DFT results

the reaction RuO(Cp)* → Ru(Cp)* + O* on Ru(0001) by optB88-vdW//rev-vdW-DF2 (remark: the same calculation in rev-vdW-DF2 missed its lab check) → activation barrier from the adsorbed reactant 0.14 eV
amorphous Si₂₈B₆P₄O₇₅ (BPSG, 3 B : 2 P : 14 Si), reaction P=O + H2O → P(OH)-OH of one molecule with one P=O bond, one typical 1.45 Å bond, attacked P center with r_P–O = 1.45/1.56/1.57/1.61 Å, O of P=O coordinated by 1 P by PBE0-D3(BJ) on r²SCAN+rVV10 geometries (remark: the same calculation in r2SCAN+rVV10 missed its lab check on reaction energies; the glass is a bond-switching model) → reaction energy (from the free gas and the empty glass, negative if favourable) -0.04 eV
bare α-Al₂O₃ (0001) substrate, surface Al atom (bonded to 3 O, and to O of the adsorbate; 0.4 Å above the adsorbate-free surface's top heavy atom) beside reacted HCOOH (split into CHO2 (on Al) and H (on O)), surface concentration Γ = 0.73 nm⁻² by HSE06 ΔSCF on r²SCAN+rVV10 geometries (remark: other products may be lower) → core-level Al 2p3/2 binding-energy shift (relative to the substrate's own line) -0.55 eV
amorphous HfSiO4, reaction Hf-O + H2 → Hf-H + H-O of one molecule with one Hf-O bond, at one 2.24 Å bond picked as typical, with the attacked Hf bonded to 6 O, and the leaving O to 1 Si and 2 Hf at angles of 104° and 127° to the bond by r²SCAN on r²SCAN+rVV10 geometries (remark: not checked against measurements; a learned potential made the glass; the search is unsure in glasses with a metal) → energy of the molecule beside the bond before it reacts (relative to the free gas and the empty glass) 0.03 eV
pair of neutral As and Tl atoms in vacuum, spin treatment: unrestricted, state: lowest found by scalar-relativistic Hartree-Fock (remark: unlike r2SCAN's) → net number of unpaired spins (0.4 Å apart) 2, net number of unpaired spins (0.8 Å apart) 2, net number of unpaired spins (2 Å apart) 2
β-Si₃N₄(0001) surface with 6.0 NH₂ groups and 6.0 NH groups per nm², etch step (*N)2(*NH)HfF + H2O(g) → (*N)2HfF(OH)···*NH2 (H2O adding across the Hf-N back bond (to *NH); Hf in place of the reacting Si atom; the site also has a dative bond to *NH), 1.50 nm² slab model by transition-state theory on r²SCAN+rVV10 (remark: this method missed its lab check on barriers) → log10 of the rate of crossing the barrier in s⁻¹ (from the gas at 1 Torr, per free site, 250 °C) 4.7, log10 of the rate of crossing the barrier in s⁻¹ (from the gas at 1 Torr, per free site, 600 °C) 3.5, log10 of the rate constant of crossing the barrier in s⁻¹ (from the adsorbed state, 25 °C) 6.4, log10 of the rate constant of crossing the barrier in s⁻¹ (from the adsorbed state, 250 °C) 9.3, log10 of the rate constant of crossing the barrier in s⁻¹ (from the adsorbed state, 600 °C) 10.9
otherwise H-passivated Ge(110) surface, reaction CH3* + H* → CH4(g) (recombinative desorption) at two bonded surface atoms (Ge-CH3 and Ge-H), lateral cell area of 1.36 nm² by HSE06-D3(BJ)//r²SCAN+rVV10 with a ωB97M-V cluster correction (remark: not checked against measurements; the surface rearranged as it relaxed) → reaction energy (to the separated products) 1.09 eV, reaction energy (to the adsorbed products, before desorption) 0.88 eV, desorption energy of the gaseous product 0.20 eV
gas-phase reaction Al(CH3)2Cp → Al(CH2)Cp + CH4 by RPBE//PBE0-D3(BJ) (remark: the same calculation in ωB97M-V missed its lab check on main-group barriers) → activation enthalpy at 298 K (one step) 278.1 kJ/mol